formula & symmetry & functional & result \\
\hline
IrZn & C2/m & r2SCAN & mean Bader charge (Ir) -0.57 e; mean Bader charge (Zn) 0.57 e \\
Ag3AuIn3O8 & P-1 & r2SCAN & shear modulus 24.6 GPa; Young's modulus 68.1 GPa; Poisson ratio 0.38; density 7.05 g/cm³; hydrostatic bulk modulus 87.3 GPa; universal anisotropy index 11 \\
NiRhAsO6 & P-31c & r2SCAN+U & shear modulus 86.2 GPa; Young's modulus 220 GPa; Poisson ratio 0.28; density 6.08 g/cm³; hydrostatic bulk modulus 153 GPa; universal anisotropy index 0.46 \\
RhZn2 & I41/amd & r2SCAN & colour CIELAB (L*) 74; colour CIELAB (a*) 5; colour CIELAB (b*) 2; colour CIELAB (C*) 5 \\